Calculated properties

w-AlN(0001) capacitor (Al(111) electrodes, shorted, V = 0), 8 cation planes thick, fcc Al strained to fit the film, abrupt single-domain model, polarized from bottom to top, with one N vacancy in the layer of cation plane 3 from the bottom, one per 58 Å², neutral cell by PBEsol on r2SCAN+rVV10 geometries (remark: not checked against measurements; an electrode reconstructed) => uncorrected vacancy formation energy referenced to N₂ at 0 K 5.13 eV
a shorted capacitor of polar (Pca21) Hf0.5Zr0.5O2 (111) between Ir(111) electrodes, 6 cation planes thick, ordered alloy, fcc Ir strained to fit the film, abrupt single-domain model, polarization counted from cubic fluorite, polarized from bottom to top, with one O vacancy just above cation plane 1 from the bottom (by its place in the cubic fluorite), on a site that is fourfold in the bulk, one per 45 Å², neutral cell by PBEsol on r2SCAN+rVV10 geometries (remark: not checked against measurements; includes a local reversal of the film's polarization) => uncorrected vacancy formation energy referenced to O₂ at 0 K 3.65 eV
w-Al₀.₆₇Sc₀.₃₃N(0001) capacitor (Pt(111) electrodes, shorted, V = 0), 8 cation planes thick, ordered alloy with zigzag chains of the rarer cation, fcc Pt strained to fit the film, abrupt single-domain model, polarized from bottom to top, with one N vacancy in the layer of cation plane 6 from the bottom, one per 55 Å², neutral cell by spin-polarized r2SCAN+rVV10 on geometries relaxed without spin (remark: not checked against measurements) => uncorrected vacancy formation energy referenced to N₂ at 0 K 3.97 eV
short-circuited Ru(0001)/Pca2_1-ZrO₂(111)/Ru(0001) heterostructure, 6 cation planes thick, hcp Ru strained to fit the film, abrupt single-domain model, polarization counted from cubic fluorite, polarized from bottom to top, with one O vacancy just under cation plane 3 from the bottom (by its place in the cubic fluorite), on a site that is fourfold in the bulk, one per 46 Å², neutral cell by PBEsol on r2SCAN+rVV10 geometries (remark: not checked against measurements) => uncorrected vacancy formation energy referenced to O₂ at 0 K 5.88 eV
shorted Hf₀.₅Zr₀.₅O₂ FeCAP (Pca21 phase, (001) orientation) with CoAl(110) on both sides, 8 cation planes thick, ordered alloy, CsCl-type CoAl strained to fit the film, abrupt single-domain model, polarization counted from cubic fluorite, polarized from bottom to top, with one O vacancy in the outermost layer at the bottom interface, one per 79 Å², neutral cell by PBEsol on r2SCAN+rVV10 geometries (remark: not checked against measurements; the electrode is strained by up to 6.9%) => uncorrected vacancy formation energy referenced to O₂ at 0 K 3.87 eV
shorted parallel-plate capacitor made of (0001)-oriented WZ Al₀.₆₇Sc₀.₃₃N and (111)-oriented, tantalum-terminated TaN electrodes, 8 cation planes thick, ordered alloy with zigzag chains of the rarer cation, rock-salt TaN strained to fit the film, abrupt single-domain model, polarized from bottom to top, with one N vacancy in the outermost layer at the bottom interface, one per 55 Å², neutral cell by PBEsol on r2SCAN+rVV10 geometries (remark: not checked against measurements; the electrode is strained by up to 5.4%; an electrode reconstructed) => uncorrected vacancy formation energy referenced to N₂ at 0 K 2.84 eV
wurtzite AlN(0001) thin film sandwiched between CoAl(110) electrodes under short-circuit conditions, 8 cation planes thick, CsCl-type CoAl strained to fit the film, abrupt single-domain model, polarized from bottom to top, with one N vacancy in the outermost layer at the top interface, one per 42 Å², neutral cell by PBEsol on r2SCAN+rVV10 geometries (remark: not checked against measurements; an energy is sensitive to spin; includes a slide or shear of the stack) => uncorrected vacancy formation energy referenced to N₂ at 0 K 3.10 eV